reduced-density amorphous InGaZnO4 (ρ = 5.53 g cm⁻³), O atom (bonded to 1 In, 1 Ga and 2 Zn at 1.88 to 2.17 Å), defect-free, quenched sample 6; HSE06 on r2SCAN geometries (remark: such values missed their lab check; a learned potential made the glass); quadrupole coupling C_Q of ¹⁷O: 1.54 MHz
gas-phase reaction MoCpEt(CO)3 → MoCpH(CO)3 + C2H4; transition-state theory on ωB97M(2)//PBE0-D3(BJ) (remark: not checked against measurements); log10 of the high-pressure rate constant in s⁻¹ (200 °C): -9.3; log10 of the high-pressure rate constant in s⁻¹ (300 °C): -5.2; log10 of the high-pressure rate constant in s⁻¹ (400 °C): -2.4
ZB GaAs, Pb_Ga defect, charge +1, no free-carrier scattering, 1e20 defects/cm³; r2SCAN + T-matrix and Boltzmann transport (remark: this method missed its lab check on dopants that give free carriers; the defect's scattering is probably a little low); lattice thermal conductivity at 300 K (with only the defect's force-constant change): 36.8 W/(m K)
electron-impact ion-pair formation from gas-phase AsOF giving AsO⁺ and F⁻; r2SCAN-D4//ωB97X-D3(BJ) (remark: not checked against measurements); thermochemical threshold energy at 0 K: 10.07 eV
rock salt-type AlN:Zn,Ta (25% Zn, 12.5% Ta, relative to all cations), stress-free, one quasi-random Al30Zn12Ta6N48 cell; DFT (PBEsol) (remark: the same calculation in r2SCAN+rVV10 missed its lab check); energy relative to the wurtzite phase: 238.8 meV per formula unit
iPrOH adsorbed on a free monolayer of WSe2, coverage 0.66 per nm², intact; HSE06-D3//r2SCAN+rVV10 (remark: not checked against measurements); adsorption energy (negative if bound): -0.45 eV
α-quartz SiO2(0001) with 9.7 geminal silanols per nm², N atom (in C12H31N4W; bonded to H, 2 C and W; donating an H bond to O) of reacted W(NtBu)2(NMe2)2 (turned into C12H31N4W (with H from the slab, on O)), coverage 0.70 per nm²; r2SCAN on r2SCAN+rVV10 geometries (remark: other products may be lower); Bader charge of N (ground state): -1.22 e; Bader charge of N (with the core hole, counting its charge): -1.24 e; adsorbate's gain of Bader electrons with the core hole (which overstates the charge transfer): 0.08
(111) surface of silicon with one F atop every top-layer Si atom, etch step (*Si)3Si• + CHF3(g) → (*Si)3SiF + CHF2(g) (the dangling bond taking F from CHF3), 1.15 nm² cell; r2SCAN+rVV10; zero-point correction to the activation barrier (from the adsorbed state): -0.07 eV; zero-point correction to the transition-state energy (relative to the separated reactants): -0.05 eV; zero-point correction to the adsorption energy before reaction: 0.02 eV; zero-point correction to the reaction energy (from the separated reactants to the separated products): -0.09 eV
In-Ga-Zn oxide (amorphous, 5:1:6 metal atomic ratio), O atom (bonded to 2 In and 2 Zn; 2.91 Å from the defect) at an O vacancy holding two H (charge 0; as two H on metals; the missing O was bonded to 1 In and 3 Zn; nearest metals Zn at 1.9 Å, Zn at 1.9 Å, In at 2.1 Å, Zn at 2.2 Å and In at 3.6 Å); r2SCAN meta-GGA (remark: such values missed their lab check; a learned potential made the glass); quadrupole coupling C_Q of ¹⁷O: 1.90 MHz; field-gradient asymmetry η: 0.52
bixbyite In2O3 (Ia-3), O_i-Ga_In pair, charge +2, C1 symmetry, local vibrational mode: the 2nd highest of 2, an asymmetric O-O-O stretch; RPBE at r2SCAN's lattice (remark: its lab check passed, but had no case like this); harmonic wavenumber: 629 cm-1
cyclo[C(CC)CCC(CH2)CHCH](ads) on Ru(10-15); optB88-vdW//rev-vdW-DF2 (remark: the same calculation in rev-vdW-DF2 missed its lab check); formation energy (against CH4(g) and H2(g)): 8.34 eV
amorphous ternary oxide containing indium and zinc in a mole ratio of 1 to 1, O atom (bonded to 2 In and 2 Zn at 1.90 to 2.29 Å), defect-free, quenched sample 2; HSE06 on r2SCAN geometries (remark: such values missed their lab check; a learned potential made the glass); quadrupole coupling C_Q of ¹⁷O: 2.84 MHz
a-Ga-Zn-O (Ga:Zn = 1:2) containing an H_i defect, 156-atom sample no. 2; HSE06 + transition-state theory with r2SCAN prefactors (remark: a learned potential made the glass; the activation energy is too high, to judge by measurements); log10 of the defect's diffusivity in cm²/s (charge +1, at 100 °C): -22.1; log10 of the defect's diffusivity in cm²/s (charge +1, at 200 °C): -17.8; log10 of the defect's diffusivity in cm²/s (charge +1, at 300 °C): -15.1; log10 of the defect's diffusivity in cm²/s (charge +1, at 400 °C): -13.2
wurtzite GaN (P63mc), Ge on N's site, charge 0, spin 1/2, about C1 symmetry, nucleus: Ga with 4 N at 1.93 to 1.95 Å, 4.94 Å from the atom with the most spin; HSE06 hybrid DFT; quadrupole coupling eQVzz/h of ⁶⁹Ga: -4.11 MHz; field-gradient asymmetry η: 0.86; net spin on the atom (in its Voronoi cell): 0.005 electrons; net s spin on the atom (in its PAW sphere): 0.001 electrons; net p spin on the atom (in its PAW sphere): 0.004 electrons; net d spin on the atom (in its PAW sphere): 0.001 electrons
a-Si3N4 slab terminated by NH2 (4.3 nm⁻²) and NH (4.3 nm⁻²), reaction C2H3O2* + H2O → AcOH + OH* at a full inhibitor layer of acetic acid (bound by AcOH + NH2* → C2H3O2* + NH3; 4.3 per nm²), 1.16 nm² cell, gas at 10 Pa; transition-state theory on optB88-vdW//r2SCAN+rVV10 (remark: r2SCAN+rVV10 missed its lab check on layers' densities and losses; its edge-sharing tetrahedra may be unusually reactive; one patch of a glass that a learned potential made; the slab has a lower form); Arrhenius activation energy of desorption of the gaseous product (250 °C): 0.85 eV; log10 of the rate constant of desorption of the gaseous product in s⁻¹ (250 °C): 9.5
C2H5(ads) → C2H4(ads) + H(ads) on the Co(0001) surface; rev-vdW-DF2; C-H distance in the transition state (breaking bond): 1.47 Å; magnitude of the transition state's imaginary frequency (rigid slab): 868 cm-1; net Bader charge on the adsorbate in the transition state: -0.36 e; zero-point correction to the forward barrier: -0.10 eV